{"compound": "Bi2Sb2S3Te3", "space_group": "Pm", "system": "two-dimensional crystal, 2 layers", "method": "LDA", "IP [eV]": 5.37}
{"compound": "cesium nickel tribromide (CsNiBr3)", "space_group": "P63/mmc", "system": "(11-20) surface plane, 14.8 Å film", "method": "PBEsol", "IP [eV]": 5.11}